Compound	Space group	Theory	Shear modulus [GPa]	Young's modulus [GPa]	Poisson ratio	Density [g/cm³]	Hydrostatic bulk modulus [GPa]	Universal anisotropy index
Mg4Pt2Ag3	C2/m	r2SCAN	21.8	60.7	0.39	8.92	95.2	40